Calculated properties

According to DFT-r2SCAN, K(Si) in titanium silicon carbide (P63/mmc, #194) has a Bader charge of K of 0.45 e, a magnetic moment of K of 0 μB, a relaxation volume of 11.4 Å³, a shortest K-Ti distance of 2.83 Å, a shortest K-Si distance of 3.12 Å and a shortest K-C distance of 3.59 Å.
According to DFT-r2SCAN, potassium diffusing by the vacancy mechanism in hafnium nitride (Fm-3m, #225) (on the Hf sublattice, in a pair with one Hf vacancy) has a Bader charge of K (in the lowest state) of 0.60 e, a magnetic moment of K (in the lowest state) of 0 μB, a relaxation volume (in the lowest state) of 3.9 Å³ and a shortest K-N distance (in the lowest state) of 2.42 Å.
According to DFT-r2SCAN, an K atom inserted into amorphous Zr41Si11N48 (seeded in the largest open-volume sites and relaxed, site-averaged) (remark: a learned potential made the glass) has a Bader charge of K (at the easiest hop's saddle) of 0.70 e, a Bader volume of K (at the easiest hop's saddle) of 16.4 Å³, a magnetic moment of K (at the easiest hop's saddle) of 0 μB and a distance from K to its nearest atom (at the easiest hop's saddle) of 2.51 Å.
At the DFT-r2SCAN level, K(Nb) in niobium disilicide (P6222, #180) shows a Bader charge of K of 0.47 e, a magnetic moment of K of 0 μB, a relaxation volume of 14.9 Å³, a shortest K-Si distance of 2.71 Å and a shortest K-Nb distance of 3.28 Å.